First-principles data

Task: estimate the r²SCAN result for PtCuIn4 (P4/mmm).
Answer: number of electrons in occupied 5p states per In atom 2.0 and In 5p-band center vs. EF (occupied states) -3.45 eV

Q: What does r²SCAN give for AgCo2Se4 (Fd-3m)?
A: The shortest Co–Se bond length is 2.39 Å and the shortest Ag–Se bond length is 2.53 Å.

Task: estimate the r2SCAN+rVV10 result for TlBiCuCl6 (C2).
Answer: VB1–VB2 splitting in the spin channel of the VBM 0.02 eV

Task: estimate the r2SCAN+U+rVV10 shifted to the HSE06 gap result for Mn3GeI8 (R-3m).
Answer: n(0) 2.32, high-frequency dielectric constant 5.40, refractive index at 589 nm 2.47, long-wavelength refractive-index anisotropy 0.086, refractive-index anisotropy at 589 nm 0.118 and νd 12

Q: What does r²SCAN give for Pd8Zn2P (P4/mmm)?
A: The ρλ figure of merit along the worst transport axis is 13.7 ×10⁻¹⁶ Ω m².

Task: estimate the r²SCAN result for YZn2Ge2 (Cmcm).
Answer: mean atomic volume 18.4 A^3/atom

Q: What does r2SCAN+rVV10 give for Ag2GaSnSe4 (I-4)?
A: The ρλ figure of merit along the worst transport axis is 78.8 ×10⁻¹⁶ Ω m² and the current spin polarisation P is -19 %.

Q: What does r²SCAN give for Zr3Au4Ge2 (P-62m)?
A: The real permittivity ε′ at 633 nm is 14 and the imaginary relative permittivity (2nk) at 633 nm is 20.

Q: What does r²SCAN give for Pd9AgBi2 (P4/mmm)?
A: The mean Bader charge on palladium atoms is -0.18 e, the mean Bader charge on silver atoms is 0.13 e and the mean Bader charge on bismuth atoms is 0.72 e.

Q: What does r2SCAN+rVV10 give for NbOsTe4 (Pmn21)?
A: The average QTAIM atomic volume of Os is 18.7 Å3, the average QTAIM atomic volume of Nb is 14.5 Å3 and the average QTAIM atomic volume of Te is 30.8 Å3.

Q: What does r²SCAN give for Y2Sc2O (P4/mmm)?
A: The optical absorption per unit volume of a small spherical particle in water between 400 and 700 nm is 25 μm²/μm³ and the optical absorption per unit volume of a small spherical particle in water between 700 and 1350 nm is 7.9 μm²/μm³.

Q: What does r2SCAN+rVV10 give for Rb3Mg2PaSe6 (C2/m)?
A: The number of electrons in occupied 4p states per Rb atom is 6.0, the mean energy of the filled rubidium 4p states measured from the valence band edge is -10.49 eV, the number of electrons in occupied 6d states per Pa atom is 2.7, the number of electrons in occupied 5f states per Pa atom is 1.7, the mean energy of the filled protactinium 5f states measured from the valence band edge is -0.75 eV and the number of electrons in occupied 4p states per Se atom is 5.0.